## Ag2 Cl6 K1 V1 in R3
HSE06 results
magnitude of the largest V magnetic moment within atomic spheres: 1.76 Bohr magnetons

## Cs1 Rb1 S2 Sn1 Te1 in C2/m
r²SCAN+rVV10 results
conduction-band density-of-states effective mass: 0.75 m₀
effective conduction band density of states (300 K): 1.6e+19 per cm³
energy difference between the first and second conduction bands: 0.23 eV
effective mass of holes: 1.5 m₀
density of states effective mass of holes: 1.6 m₀
effective valence band density of states (300 K): 4.9e+19 per cm³

## BaCa2RhO5 in Immm
HSE06 results
calculated smallest valence-to-conduction band separation at the same k-point: 1.58 eV

## NiPdNpO6 in P-31c
r²SCAN+U results
effective mass of conduction electrons within the a–b plane: 3.9 m₀
effective mass of electrons along the crystallographic c axis: 5.0 m₀

## K2AgCu2Cl6 in C2/m
r²SCAN+U+rVV10 results
visible light transmission (VLT) through a 10 nm film: 90 %
width of the photon-energy range with hyperbolic dispersion: 0.23 eV
interband ε2 averaged over 800–2500 nm: 1.9

## Hf4FePd in P4/mcc
r2SCAN results
Hf 5d partial density of states at the Fermi level per eV per Hf atom: 1.07
Fe 3d partial density of states at the Fermi level per eV per Fe atom: 0.88
Pd 4d partial density of states at the Fermi level per eV per Pd atom: 0.26

## Sc4Sn2CN in P-3m1, 119Sn Mössbauer spectrum
r2SCAN results
Sn Mössbauer isomer shift with respect to CaSnO3 or SnO2: 2.18 mm/s
nuclear quadrupole splitting of Sn: 2.90 mm/s
EFG Vzz (Sn): -34.9 ×10²¹ V/m²
EFG asymmetry parameter η at the Sn site: 0.00

## Ca1 Ga1 La1 O4 in Pnma
r2SCAN results
mh* (∥ b): 2.0 m₀
hole effective mass along the c axis: 7.6 m₀
hole effective mass along a: 11 m₀

## Nb2IrZn in Pmmm
r2SCAN results
plasma frequency: 5.71 eV
vF,rms: 5.93 ×10⁵ m/s
electrical resistivity times electron MFP: 9.67 ×10⁻¹⁶ Ω m²
minimum plasma frequency: 5.48 eV
highest plasma frequency ωp in any direction: 5.86 eV
ρλ product along the best axis: 9.02 ×10⁻¹⁶ Ω m²

## Bi2 Mg2 Pd3 in R3m
r2SCAN results
volume per atom: 20.1 Å³/atom

## Fr1 Li3 S2 in C2/m
r²SCAN+SOC results
SOC-induced valence-band spin splitting: 0.00 meV
VB spin-splitting coefficient α: 0.00 eV Å
spin-splitting energy ΔE (CB): 0.00 meV
CB spin-splitting coefficient α: 0.00 eV Å

## Ca1 Po4 Sc2 in P2/m
HSE06 results
calculated smallest valence-to-conduction band separation at the same k-point: 0.64 eV
calculated electronic band gap Eg with SOC included: 0.00 eV

## ordered SrPt3Ge0.5Si0.5 in C2/m
r2SCAN results
width of the photon-energy range with hyperbolic dispersion: 0.00 eV
interband ε2 averaged over 800–2500 nm: 31

## Ga1 S1 in Pnnm
r2SCAN results
conduction-band density-of-states effective mass: 1.9 m₀
effective conduction band density of states (300 K): 6.4e+19 per cm³
energy difference between the first and second conduction bands: 0.00 eV
effective mass of holes: 0.74 m₀
density of states effective mass of holes: 1.3 m₀
effective valence band density of states (300 K): 3.7e+19 per cm³

## Al3 Mo1 Ru4 in P4/mmm
r2SCAN results
elastic tensor component C11: 416 GPa
elastic tensor component C12: 161 GPa
elastic tensor component C13: 156 GPa
elastic tensor component C33: 426 GPa
elastic tensor component C44: 114 GPa
elastic tensor component C66: 137 GPa

## Ag2 Al2 Y1 in I4/mmm
r2SCAN results
CIELAB lightness: 74
redness (a*): 2
b* (CIELAB color): -1
chroma in the CIE L*a*b* colour space: 2

## Bi1 K3 Sc2 Se6 in C2/m
r²SCAN+rVV10 results
first-neighbor distance r(Sc–Se): 2.75 Å
first-neighbor distance r(Bi–Se): 2.91 Å
first-neighbor distance r(K–Se): 3.16 Å

## Cu2 Ir1 S4 in Imma
r2SCAN results
optical reflectivity R at 450 nm: 33 %
optical reflectivity R at 550 nm: 30 %
optical reflectivity R at 633 nm: 30 %
optical reflectivity R at 650 nm: 32 %

## Tl2Mn(SO4)2·6H2O in P21/c
r²SCAN+U+rVV10 results
H 1s electron count per atom (filled states): 0.4
H 1s-band center vs. VBM (occupied states): -8.33 eV
S 3p electron count per atom (filled states): 1.2
S 3p-band center vs. VBM (occupied states): -7.21 eV
O 2p electron count per atom (filled states): 5.0
O 2p-band center vs. VBM (occupied states): -4.54 eV

## Am1 O6 Sb1 Sr2 in P21/c
r2SCAN results
E_hull: 0.0 meV per atom
cohesive energy per atom: 5.28 eV/atom
density ρ: 7.19 g/cm³
ΔEf with SOC: -2.742 eV/atom

## MnPS3 in R-3
r²SCAN+rVV10 results
elastic tensor component C15: 2.7 GPa

## BaHg4F12 in Im-3m
r2SCAN results
density of states at the Fermi energy: 0.29 per eV per atom

## As2 Fe2 O9 Rb2 in Pnma
r²SCAN+U results
heat of formation: -1.76 eV/atom

## Mo2MnSnN in P4/mmm
r2SCAN results
average Mo Bader charge: 0.57 e
average Mn Bader charge: 0.74 e
average Sn Bader charge: -0.26 e
average N Bader charge: -1.61 e